compound	case	theory	remark	result
slab model of the antipolar orthorhombic Pbca ZrO2 (001) surface (free-standing, 6 cation layers)	indexed on a 10.1 × 5.3 × 5.1 Å cell, bare, doped with 1 Ge for Zr per 53 Å² cell, dopants in the second cation layer	one-shot HSE06 on r²SCAN+rVV10 orbitals and geometries	not checked against measurements; the k-mesh can miss a band edge	ionisation energy at the face closer to the dopants 8.41 eV; energy from the valence band maximum to the vacuum level at the far face 7.44 eV; surface electron affinity on the side of the slab closer to the dopants 3.63 eV; electron affinity of the far surface 2.66 eV; calculated bandgap energy (counting any surface states) 4.78 eV
a free-standing (111) film of 6 cation layers cut from monoclinic (P21/c) HfO2	bare, doped with 1 Ti for Hf per 49 Å² cell, dopants in the second cation layer	one-shot HSE06 on r²SCAN+rVV10 orbitals and geometries	not checked against measurements; the k-mesh can miss a band edge	ionisation energy at the face closer to the dopants 7.93 eV; energy from the valence band maximum to the vacuum level at the far face 7.80 eV; surface electron affinity on the side of the slab closer to the dopants 2.97 eV; electron affinity of the far surface 2.85 eV; calculated bandgap energy (counting any surface states) 4.95 eV
a free-standing (111) film of 5 cation layers cut from polar orthorhombic (Pca21) HfO2	polar axis c, with 4 × (O replaced by 2 F) on each face per 45 Å² cell	r²SCAN+rVV10	the same calculation in HSE06 missed its lab check; the k-mesh can miss a band edge	IP (bulk VBM, P⁻ surface) 9.09 eV
isolated slab with 6 metal-atom layers built from bulk ferroelectric Pca21 Hf0.5Zr0.5O2 in the (001) orientation	polar axis c, Hf and Zr in alternate planes, 1×2 cell, with 2 × (OH⁻ added on the positive face and H⁺ added on the negative face), doped with 2 Ga for Hf and 1 O vacancy per 53 Å² cell, dopants in the middle layers	r²SCAN+rVV10	not checked against measurements; the doped film is only metastable; includes a lasting rearrangement of the host; sensitive to the arrangement of H; the k-mesh can miss a band edge	ionization energy I at the face with positive polarization charge 6.84 eV; ionisation energy at the polarisation's negative face 7.00 eV; electron affinity E_vac − EC on the side with positive bound polarization charge 2.75 eV; electron affinity of the negative polar surface 2.90 eV; calculated bandgap energy (counting any surface states) 4.10 eV
unsupported (100) nanosheet of 12 cation layers taken from the Pbcn polymorph of GeO2 (isostructural with α-PbO2)	indexed on a 4.3 × 5.3 × 4.8 Å cell, bare	one-shot HSE06 on r²SCAN+rVV10 orbitals and geometries	this method missed its lab check; the k-mesh can miss a band edge	ionization energy from the bulk VBM averaged over both surfaces 10.09 eV
isolated slab with 6 metal-atom layers built from bulk ferroelectric Pca21 ZrO2 in the (100) orientation	polar axis c, 1×2 cell, bare, doped with 1 Zn for Zr and 1 O vacancy per 51 Å² cell, dopants in the middle layers	r²SCAN+rVV10	not checked against measurements; the doped film is only metastable; the k-mesh can miss a band edge	ionization potential (IP) at the face with the higher vacuum level 7.58 eV; ionization energy (IE) on the side with the lower vacuum energy 7.41 eV; electron affinity (E_vac − EC), higher-E_vac face 3.73 eV; depth of the conduction band minimum below the lower of the two surface vacuum levels 3.55 eV; calculated bandgap energy (counting any surface states) 3.85 eV
free-standing TiO2(110) thin film (rutile, P42/mnm, 6 cation layers)	2×1 cell, bare, doped with 1 Ge for Ti per 38 Å² cell, dopants in the outermost cation layer	r²SCAN+rVV10	not checked against measurements; the k-mesh can miss a band edge	ionisation energy at the face closer to the dopants 7.64 eV; energy from the valence band maximum to the vacuum level at the far face 7.62 eV; surface electron affinity on the side of the slab closer to the dopants 5.57 eV; electron affinity of the far surface 5.55 eV; calculated bandgap energy (counting any surface states) 2.07 eV
a free-standing (101) film of 6 cation layers cut from anatase (I41/amd) TiO2	2×1 cell, bare, doped with 2 Sm for Ti and 1 O vacancy per 39 Å² cell, dopants in the middle layers	one-shot HSE06 on r²SCAN+rVV10 orbitals and geometries	not checked against measurements; the k-mesh can miss a band edge; 4f levels left out	ionization potential (IP) at the face with the higher vacuum level 8.41 eV; ionization energy (IE) on the side with the lower vacuum energy 8.07 eV